Computed values

DFT (r2SCAN) run on Zn3TeO6 (C2/c) finished: density = 6.15 g/cm³, energy above competing phases = 6 meV/atom, cohesive energy = 3.84 eV/atom
DFT (r2SCAN) run on triclinic CaGa₂WTe₆ (P1̄, triclinic) finished: density = 5.68 g/cm³, energy above competing phases = 52 meV/atom, cohesive energy = 3.51 eV/atom, states at Fermi level = 0.05 per eV per atom
DFT (r2SCAN) run on orthorhombic nickel germanide finished: density = 8.20 g/cm³, energy above competing phases = -38 meV/atom, cohesive energy = 4.53 eV/atom, states at Fermi level = 0.29 per eV per atom
DFT (r2SCAN) run on thio-LISICON Li₄GeS₄ finished: density = 2.26 g/cm³, energy above competing phases = -22 meV/atom, cohesive energy = 3.66 eV/atom [experiment: density 2.255 g/cm³ (orthorhombic, X-ray density)]
r2SCAN+rVV10 run on orthorhombic FrMoO₃F (Cmm2, orthorhombic) finished: density = 6.32 g/cm³
DFT (r2SCAN) run on CaZn2Cl6 (P-31m) finished: density = 3.09 g/cm³, energy above competing phases = 43 meV/atom, cohesive energy = 3.21 eV/atom
DFT (r2SCAN) run on orthorhombic Ba₂MoN₂ (P2₁2₁2, orthorhombic) finished: density = 4.66 g/cm³, energy above competing phases = 61 meV/atom, cohesive energy = 4.66 eV/atom, states at Fermi level = 0.14 per eV per atom
DFT (r2SCAN) run on trigonal Nb₆Mn₆Ge₃SiBAs (P3, trigonal) finished: density = 7.70 g/cm³, energy above competing phases = 23 meV/atom, cohesive energy = 5.12 eV/atom, states at Fermi level = 0.53 per eV per atom
DFT (r2SCAN) run on monoclinic BaB₅O₇N (P2₁, monoclinic) finished: density = 4.49 g/cm³, energy above competing phases = 34 meV/atom, cohesive energy = 6.65 eV/atom
r2SCAN+U+rVV10 run on KVSi2O6 (Pnma) finished: density = 2.83 g/cm³, energy above competing phases = 91 meV/atom
r2SCAN+rVV10 run on SrCdInSb2 (R-3m) finished: density = 5.81 g/cm³, energy above competing phases = 8 meV/atom, cohesive energy = 2.92 eV/atom
r2SCAN+rVV10 run on monoclinic Be₃Bi₂P₄ (P2, monoclinic) finished: density = 5.15 g/cm³, energy above competing phases = 102 meV/atom, cohesive energy = 3.63 eV/atom, states at Fermi level = 0.05 per eV per atom